Calculated properties

r2SCAN+rVV10 gives the (0001) face of CoO(OH) in R3m, #160 (no spin) (remark: may be polar) a γ_surf of 1.07 J/m².